DFT results

CsCuCoS2 (space group I-4m2) (+3% uniaxial strain along [001]) was studied in DFT (PBEsol), where its mean transverse strain equals -0.667 %. Within r2SCAN+D3(BJ), Ga4Se3S (space group P63mc) (+2.4% uniaxial strain along [1-100]) is found to have a mean transverse strain of -0.581 %. Within HSE06 hybrid DFT, MgAg2SiTe4 (space group I-42m) (-0.5% uniaxial strain along [110]) is found to have a mean transverse strain of 0.178 %. Within r2SCAN meta-GGA, CaAuAs (space group P-6m2) (-1.2% uniaxial strain along [1-100]) is found to have a mean transverse strain of 0.428 %. Within r2SCAN meta-GGA, CoPdAu2In (space group P3m1) (+2% uniaxial strain along [0001]) is found to have a mean transverse strain of -0.790 %. Zr2TiSn2Se10 (space group P3m1) (-1.6% uniaxial strain along [1-100]) was studied in HSE06+D3, where its mean transverse strain equals 0.329 %. Within r2SCAN meta-GGA, Ta2Cr (space group I4/mmm) (-0.5% uniaxial strain along [110]) is found to have a mean transverse strain of 0.221 %. CaLa2Zn6 (space group P6/mmm) (+1.5% uniaxial strain along [0001]) was studied in r2SCAN meta-GGA, where its mean transverse strain equals -0.355 %.